First-principles data

r2SCAN predicts that a (211)-oriented surface of K$_{2}$Sn$_{2}$O$_{3}$ (space group I2$_{1}$3) (terminated by KSn (out of KSnO) over 2 O, from the bulk band edges) has an ionization potential of 3.4 eV.
r2SCAN+U predicts that the (100) surface of La3VO6 (space group Cmc21) (ending in half a plane of O over La, half a plane of O and LaVO2, from the bulk band edges) has an ionization potential of 2.9 eV.
HSE06 predicts that a (01$\bar{1}$5)-oriented surface of delafossite AgScO$_{2}$ (space group R$\bar{3}$m) (terminated by half a layer of Ag over O, from the bulk band edges) has an ionization potential of 5.6 eV.
r2SCAN gives the (10-2) surface of PrSc3(BO3)4 (space group C2/c) (ending in half a plane of B4O12 over PrSc3, from the bulk band edges) (remark: 4f levels left out) an ionization potential of 7.8 eV.
r2SCAN predicts that a (11$\bar{1}$)-oriented surface of ordered Mg$_{0.25}$Zn$_{0.75}$O (space group Cm) (terminated by Zn$_{2}$O$_{2}$ over MgZnO$_{2}$, from the bulk band edges) has an ionization potential of 6.3 eV.
r2SCAN+U gives a (10$\bar{1}$)-oriented surface of Y$_{2}$FeCrO$_{6}$ (space group P2$_{1}$/c) (terminated by 2 O over O, from the bulk band edges) an ionization potential of 5.2 eV.
HSE06 gives a (010)-oriented surface of CaCTeO$_{5}$ (space group Pbca) (terminated by O over Te, from the bulk band edges) an ionization potential of 7.9 eV.
r2SCAN predicts that a (100)-oriented surface of half-Heusler ScPdSb (terminated by half a layer of Pd over ScSb, from the bulk band edges) has an ionization potential of 3.8 eV.
HSE06 predicts that a (110)-oriented surface of MgZrNi$_{2}$Bi$_{2}$ (space group I$\bar{4}$2d) (terminated by MgZrNi$_{2}$Bi$_{2}$ over MgZrNi$_{2}$Bi$_{2}$, from the bulk band edges) has an ionization potential of 3.8 eV.
r2SCAN+rVV10 gives a (100)-oriented surface of strontium hypophosphite (Sr(H$_{2}$PO$_{2}$)$_{2}$) (space group C2/c) (terminated by 2 H over P, from the bulk band edges) an ionization potential of 6.3 eV.
HSE06 predicts that a (101)-oriented surface of barium hydroxybromide (Ba(OH)Br) (space group Pnma) (terminated by Br over H, from the bulk band edges) has an ionization potential of 7.0 eV.
r2SCAN+rVV10 predicts that a (10$\bar{1}$1)-oriented surface of hexagonal antiperovskite Ba$_{3}$BiN (terminated by half a layer of N over 2 Ba, from the bulk band edges) has an ionization potential of 2.4 eV.
HSE06 predicts that the (100) surface of Zn3BeO4 (space group Pmn21) (ending in O over 2 Zn, from the bulk band edges) has an ionization potential of 6.9 eV.
HSE06 predicts that a (10$\bar{1}$4)-oriented surface of GeAs$_{2}$Se$_{4}$ (space group R$\bar{3}$m) (terminated by half a layer of Ge over Se, from the bulk band edges) has an ionization potential of 5.1 eV.
r2SCAN predicts that the (001) surface of AgP2 (space group P21/c) (ending in P over Ag, from the bulk band edges) has an ionization potential of 4.8 eV.
HSE06 gives a (010)-oriented surface of Ba$_{3}$Al$_{2}$Se$_{6}$ (space group C2/c) (terminated by Ba over 2 Se, from the bulk band edges) an ionization potential of 4.3 eV.
HSE06 predicts that the (110) surface of CoSO4 (space group Pnma) (ending in O over O, from the bulk band edges) has an ionization potential of 8.9 eV.
HSE06 predicts that a (0001)-oriented surface of manganese phosphorus triselenide (MnPSe$_{3}$) (space group R$\bar{3}$) (terminated by 3 Se over P, from the bulk band edges) has an ionization potential of 6.2 eV.
r2SCAN gives a (110)-oriented surface of Zn$_{2}$SnGeN$_{4}$ (space group I$\bar{4}$) (terminated by N over ZnSn, from the bulk band edges) an ionization potential of 5.8 eV.
HSE06 gives the (10-5) surface of As2O3 (space group P21) (ending in O over AsO2, from the bulk band edges) an ionization potential of 7.0 eV.
r2SCAN gives a (001)-oriented surface of La$_{3}$AsO$_{3}$ (space group C2/m) (terminated by O over La, from the bulk band edges) an ionization potential of 2.5 eV.
r2SCAN+rVV10 predicts that a (01$\bar{1}$20)-oriented surface of CdGa$_{4}$Sb$_{4}$Se (space group R3m) (terminated by Se over CdGa$_{4}$Sb$_{4}$, from the bulk band edges) has an ionization potential of 4.7 eV.
HSE06 predicts that a (0001)-oriented surface of 6H-perovskite Ba$_{3}$LaRu$_{2}$O$_{9}$ (terminated by half a layer of La over 3 O, from the bulk band edges) has an ionization potential of 2.5 eV.
r2SCAN+rVV10 gives a (001)-oriented surface of C$_{13}$H$_{11}$CdCl$_{2}$NO$_{5}$ (space group P2$_{1}$) (terminated by H over H and CN, from the bulk band edges) an ionization potential of 6.5 eV.
r2SCAN gives a (010)-oriented surface of CuSnF$_{6}$ (space group P$\bar{1}$) (terminated by F over 2 F, from the bulk band edges) an ionization potential of 8.5 eV.
HSE06 predicts that a (001)-oriented surface of BaSb$_{2}$B$_{4}$O$_{12}$ (space group C2/c) (terminated by half a layer of Sb over O, from the bulk band edges) has an ionization potential of 8.1 eV.
HSE06 gives a (010)-oriented surface of C$_{8}$H$_{40}$N$_{4}$O$_{16}$P$_{4}$ (space group P2$_{1}$/c) (terminated by H over H, CH (out of CH$_{3}$), O (out of PO), H (out of H$_{2}$N), O, HN (out of H$_{2}$N), P (out of PO), 2 H (out of CH$_{3}$), CHO and O, from the bulk band edges) an ionization potential of 7.4 eV.
r2SCAN+rVV10 gives a (001)-oriented surface of GdFeO3-type barium zirconium sulfide (terminated by 2 S over S, from the bulk band edges) an ionization potential of 6.3 eV.
HSE06 predicts that a (010)-oriented surface of Ag$_{5}$SiO$_{4}$ (space group Pnnm) (terminated by O over 2 O, from the bulk band edges) has an ionization potential of 6.4 eV.
HSE06 predicts that the (011) surface of beta-ReCl4 (space group P2/c) (ending in Cl over Cl, Cl and Cl, from the bulk band edges) has an ionization potential of 7.5 eV.
r2SCAN+U gives a (01$\bar{1}$2)-oriented surface of CaCrF$_{6}$ (space group R$\bar{3}$) (terminated by F over 2 F, from the bulk band edges) an ionization potential of 8.6 eV.
HSE06 predicts that a (011)-oriented surface of GeB$_{3}$ (space group Imma) (terminated by 2 B over GeB$_{3}$, from the bulk band edges) has an ionization potential of 6.4 eV.